Computed values

Rh5Zn4In (P4/mmm) / r²SCAN / plasma frequency: 6.16 eV / rms Fermi velocity: 7.20 ×10⁵ m/s / resistivity times mean free path: 9.78 ×10⁻¹⁶ Ω m² / lowest plasma frequency: 5.26 eV / highest plasma frequency: 6.56 eV / resistivity times mean free path along best axis: 8.50 ×10⁻¹⁶ Ω m²
tetragonal CrMn5V4 (P4/mmm, no. 123) / r²SCAN / plasma frequency: 4.19 eV / rms Fermi velocity: 3.96 ×10⁵ m/s / resistivity times mean free path: 14.1 ×10⁻¹⁶ Ω m² / lowest plasma frequency: 4.08 eV / highest plasma frequency: 4.41 eV / resistivity times mean free path along best axis: 13.7 ×10⁻¹⁶ Ω m²